First-principles data

formula & system & method & remark & cation Bader charge averaged over cation layer 7 (layer 1 at the face with the higher vacuum level) [e] & cation Bader charge averaged over cation layer 8 (layer 1 at the face with the higher vacuum level) [e] \\
\hline
unsupported 8-cation-layer HfO$_2$ (110) slab cleaved from the tetragonal P42/nmc phase & indexed on a 3.6 × 3.6 × 5.2 Å cell, bare & r²SCAN+rVV10 & not checked against measurements; it may have no barrier to the lower form; only metastable & 2.66 & 2.59 \\